Simulation summary

When AgTiVO5 (space group C2/c) is calculated with r2SCAN, the principal component of the electric field gradient at the silver site is 7.42 ×10²¹ V/m², the η_Q(Ag) is 0.57, the principal component of the electric field gradient at the titanium site is -9.68 ×10²¹ V/m², the η_Q(Ti) is 0.27, the magnitude of e²qQ/h at the Ti site is 57.8 MHz and the Ti NQR frequency ν_NQR (highest line) is 12.3 MHz.
We ran HSE06 on CaGaSbO5 (space group C2/c) and found that its theoretical minimum direct band gap is 4.35 eV, its theoretical band gap with SOC is 4.35 eV and its theoretical direct gap E_g,dir with spin-orbit coupling included is 4.35 eV.